DFT results

hydroxylated monoclinic HfO2(-111), with 2.3 terminal OH and 2.3 bridging OH per nm², after adding 6.1 HF per nm², one impact of a neutral 25 eV Ar atom, incident along the normal, aimed at a point 0.1 Å from the highest Hf atom, on a line that passes 1.56 Å from H 0.9 Å above the top and 1.62 Å from H 0.8 Å above the top, slab at 0 K by r2SCAN molecular dynamics (remark: the total energy wasn't well conserved; one trajectory, not a mean) → maximum recoil energy of any O target atom 0.94 eV, maximum recoil energy of any Hf target atom 3.57 eV, maximum recoil energy of any H target atom 1.19 eV, maximum recoil energy of any F target atom 13.31 eV